Simulation summary

Compound & Symmetry & Case & Functional & Result \\
\hline
BiGa$_2$Ir$_4$Nb$_4$Sb & I-4, no. 82 & - & HSE06 & calculated smallest direct gap 1.036 eV; hole mass (harmonic mean over directions) 0.458 m_e \\
Sr2AlNbO6 & Fm-3m & +3% biaxial strain in the (001) plane, other dimensions held & LMBJ & calculated smallest direct gap 3.807 eV \\
Be$_2$Cd$_3$S$_3$Te$_2$ & I-4m2, no. 119 & - & HSE06 & calculated smallest direct gap 1.526 eV \\
CB$_4$Cl$_6$O & R3m, no. 160 & pressure: 1 GPa & rMS-RPBEl & calculated smallest direct gap 4.435 eV \\